Calculated properties

Calculations on Si migration along the hcp Ru (10-13)[1-210] symmetric tilt GB with DFT (PBEsol) (remark: the same calculation in r2SCAN missed its lab check) yield a diffusion barrier of the Si_RuV_Ru pair along [1-210] of 1.32 eV, a diffusion barrier of the Si_RuV_Ru pair along [30-3-2] of 2.83 eV, a migration activation energy E<sub>m</sub> of interstitial(cy) Si parallel to [1-210] of 2.90 eV and a migration activation energy E<sub>m</sub> of interstitial(cy) Si parallel to [30-3-2] of 4.08 eV.